formula & symmetry & functional & remark & onset of direct absorption at 1 per μm [eV] & calculated onset above band gap [eV] & onset of direct absorption at 10 per μm [eV] & direct absorption at 589 nm [per μm] & efficiency of an ideal solar cell 0.5 μm thick by direct absorption [%] \\
\hline
PrCuO2 & R-3m & r²SCAN shifted to the HSE06 gap & 4f levels left out & 3.83 & 0.12 & 4.02 & 0.00 & 0.2 \\